Q: What does r2SCAN give for ErFe6Ga6 in No. 71?
A: The V/N is 14.1 Å3/atom.

Q: What does r2SCAN+U+rVV10 give for FeZrBr6 in C2/c?
A: The in-plane electron mass is 4.0 m_0, the conduction-band density-of-states effective mass is 12 m_0, the effective density of states for electrons at T = 300 K is 1e+21 per cm³, the energy separation to the next conduction band of the same spin is 0.00 eV, the effective mass (holes) is 9.6 m_0 and the in-plane effective mass of holes is 7.1 m_0.